{"compound": "third intermediate in the aqueous cleavage of the Si-Si bond of SiH2(SiH3)-SiH3 (a cluster model of silicon) by F⁻", "system": "6 further explicit waters, etchant at 1 mol/L, associative path; at this point: with the bond broken and a new group on the center", "method": "ωB97M-V/SMD//B3LYP-D4", "IAO-derived charge of the silicon center [e]": 0.88, "partial charge on the leaving silicon from intrinsic atomic orbital analysis [e]": -0.28}